Calculated properties

hafnium titanium nitride (HfTi₃N₄) (space group Pm-3m), T/K = 300 | r2SCAN meta-GGA | median mean free path of heat carriers 130 nm | median vg of heat-carrying phonons 3.7 km s⁻¹ | median lifetime of heat-carrying phonons 35 ps